Computed values

A15 trimolybdenum silicide (space group Pm-3n, no. 223), Re dopant on a Si site, 1 out of 8 by HSE -> average DOS within approximately ±0.4 eV of the Fermi level 0.490 states/eV per atom
blue gold (AuIn2), Gd dopant on an In site, 1 out of 16 by HSE (remark: doubtful) -> average DOS within approximately ±0.4 eV of the Fermi level 0.300 states/eV per atom
triclinic Ta2W2S7Te (space group P1, no. 1) by v2-sregTM -> average DOS within approximately ±0.4 eV of the Fermi level 0.448 states/eV per atom
Nb5Se4 (space group I4/m), Ag substituting for Nb (7-fold site), 1 in 15 by SG4 -> average DOS within approximately ±0.4 eV of the Fermi level 0.474 states/eV per atom
SrMg2In9 (space group P4/mmm), neutral Sr-on-In antisite (site 3 of 4), 24-atom cell by r2SCAN+D3(BJ)-ATM+SOC -> average DOS within approximately ±0.4 eV of the Fermi level 0.405 states/eV per atom
trigonal Pt2Ni2Cu2Al9 (space group P3m1, no. 156) by SG4 -> average DOS within approximately ±0.4 eV of the Fermi level 0.221 states/eV per atom
D024 TiPt3, Be dopant on a Pt site (site 2 of 2), 1 out of 24 by r²SCAN -> average DOS within approximately ±0.4 eV of the Fermi level 0.521 states/eV per atom
orthorhombic Ga2AlAs3 (space group F222, no. 22) by GGA-PBEsol -> average DOS within approximately ±0.4 eV of the Fermi level 0.340 states/eV per atom
TaAu5 (space group Amm2), neutral Au vacancy (site 2 of 5), 36-atom cell by HSE -> average DOS within approximately ±0.4 eV of the Fermi level 0.398 states/eV per atom
monoclinic strontium triarsenide (space group C2/m, no. 12), Ge dopant on an As site (6-fold site), 4.17% Ge substitution by r²SCAN -> average DOS within approximately ±0.4 eV of the Fermi level 0.106 states/eV per atom
orthorhombic TiTaRu2 (space group Cmmm, no. 65), neutral vacant Ru site (8-fold site), supercell size: 24 atoms by rev-vdW-DF2 -> average DOS within approximately ±0.4 eV of the Fermi level 0.755 states/eV per atom
tetragonal Ti5Pt3 (space group P-4m2, no. 115), Co dopant on a Pt site (12-fold site), 1 out of 12 by HSE12 -> average DOS within approximately ±0.4 eV of the Fermi level 0.441 states/eV per atom
tetragonal LaYBi (space group P4/nmm, no. 129) by optB88-vdW -> average DOS within approximately ±0.4 eV of the Fermi level 1.033 states/eV per atom
hexagonal ZrAuCu (space group P-6m2, no. 187), Pd dopant on an Au site, 16.7% Pd substitution by GGA-PBEsol -> average DOS within approximately ±0.4 eV of the Fermi level 0.678 states/eV per atom
trigonal magnesium germanide (space group P31m, no. 157), Zn dopant on a Mg site (4-fold site), 1 out of 18 by MN12-L -> average DOS within approximately ±0.4 eV of the Fermi level 0.151 states/eV per atom
triclinic Ag5Zn2Ga4 (space group P-1, no. 2), neutral vacant Ag site (site 2 of 3), supercell size: 33 atoms by HISS -> average DOS within approximately ±0.4 eV of the Fermi level 0.223 states/eV per atom
tetragonal ScZr2ZnN (space group P4/mmm, no. 123) by TM -> average DOS within approximately ±0.4 eV of the Fermi level 0.466 states/eV per atom
tetragonal RuRhNi2Al4 (space group P4/mmm, no. 123), Cu dopant on a Ru site, 1 out of 4 by GGA-PBEsol -> average DOS within approximately ±0.4 eV of the Fermi level 0.436 states/eV per atom
orthorhombic ordered In0.5Ga0.5As (space group Amm2, no. 38) by r²SCAN -> average DOS within approximately ±0.4 eV of the Fermi level 0.314 states/eV per atom
tetragonal Ba2MgGa4Al3 (space group P-4m2, no. 115) by GGA-PBEsol -> average DOS within approximately ±0.4 eV of the Fermi level 0.308 states/eV per atom
monoclinic PtTa2S4Se2 (space group C2/m, no. 12) by optB86b-vdW -> average DOS within approximately ±0.4 eV of the Fermi level 0.154 states/eV per atom
monoclinic TaIrSi (space group P2_1/m, no. 11), Bi dopant on a Si site (next to 5 Ir and 4 Ta), 1 out of 12 by HSE12s -> average DOS within approximately ±0.4 eV of the Fermi level 0.257 states/eV per atom
cubic Rh7Al (space group Fm-3m, no. 225) by HSE -> average DOS within approximately ±0.4 eV of the Fermi level 0.620 states/eV per atom
trigonal TaSn4Se10 (space group P-3m1, no. 164), Cl dopant on a Se site (site 2 of 5), 1 out of 30 by r2SCAN+rVV10 -> average DOS within approximately ±0.4 eV of the Fermi level 0.262 states/eV per atom
trigonal Hf4TiS4Se6 (space group P3m1, no. 156), neutral vacant Hf site (site 3 of 4), supercell size: 45 atoms by rVV10 -> average DOS within approximately ±0.4 eV of the Fermi level 0.149 states/eV per atom
tetragonal Pt2Ge (space group I4/mmm, no. 139) by HSEsol -> average DOS within approximately ±0.4 eV of the Fermi level 0.231 states/eV per atom
tetragonal PuRu2Si2 (space group I4/mmm, no. 139) by PBEsol+SOC -> average DOS within approximately ±0.4 eV of the Fermi level 1.430 states/eV per atom, max. atomic spin moment m_s 4.454 μ_B, largest absolute orbital contribution to an atom's magnetic moment 2.585 μ_B
trigonal Sr6ZnBi2 (space group P31m, no. 157), neutral vacant Sr site (11-fold site), supercell size: 27 atoms by GGA-PBEsol (remark: doubtful: the average over energy may be far from the value at the Fermi level itself, and can even change the other way) -> average DOS within approximately ±0.4 eV of the Fermi level 0.515 states/eV per atom
B2 VRu, Nb dopant on a vanadium site, 1 out of 16 by r²SCAN -> average DOS within approximately ±0.4 eV of the Fermi level 1.418 states/eV per atom
orthorhombic Hf4Nb2TiC7 (space group Imm2, no. 44), N dopant on a C site (site 3 of 7), 1 out of 14 by r2SCAN+SOC -> average DOS within approximately ±0.4 eV of the Fermi level 0.236 states/eV per atom
rhombohedral ordered Zr0.375Ti0.625N (space group R-3m, no. 166), O dopant on a N site (site 1 of 4), 4.17% O substitution by r²SCAN -> average DOS within approximately ±0.4 eV of the Fermi level 0.386 states/eV per atom
LaRuSi2 (space group P21/m), Ba substituting for La, 1 in 8 by r2SCAN+SOC -> average DOS within approximately ±0.4 eV of the Fermi level 0.402 states/eV per atom